non-crystalline Ga-Zn oxide of metal composition Ga:Zn = 1:5, Zn atom (bonded to 4 O; 3.92 Å from the defect) at an O vacancy holding one H (charge -1; as H on metal; the missing O was bonded to 1 Ga and 3 Zn; nearest metals Ga at 1.6 Å, Zn at 1.8 Å, Zn at 2.1 Å, Zn at 2.7 Å and Ga at 3.2 Å); DFT (r2SCAN) (remark: such values missed their lab check; a learned potential made the glass; metals trap two of the electrons, and in HSE06 such forms are almost never as stable as charge +1; the sign means little, as η is near 1); QCC C_Q for Zn-67 -22.1 MHz; quadrupolar asymmetry parameter η<sub>Q</sub> 0.97
non-crystalline Ga-Zn oxide of metal composition Ga:Zn = 1:2, Zn atom (bonded to 4 O; 2.49 Å from the defect) at an O vacancy (charge +2; the missing O was bonded to 1 Ga and 3 Zn; nearest metals Zn at 2.1 Å, Ga at 2.3 Å, Zn at 2.5 Å, Zn at 2.7 Å and Zn at 2.9 Å); DFT (r2SCAN) (remark: such values missed their lab check; a learned potential made the glass; includes a lasting rearrangement of the glass); QCC C_Q for Zn-67 14.9 MHz; quadrupolar asymmetry parameter η<sub>Q</sub> 0.62